crystal	symmetry	case	method	remark	E_f − E_f,min for Cl sites, Al-rich limit bounded by zero native defect formation energy [eV]	E_f − E_f,min for Cl sites, Y-rich limit bounded by zero native defect formation energy [eV]	formation energy relative to the most stable Cl site, at the midpoint of the chemical potential range [eV]
Al3Y	#194	complex of a vacant yttrium site and chlorine in an interstitial position	PBEsol	not checked against measurements	0.00	4.04	2.01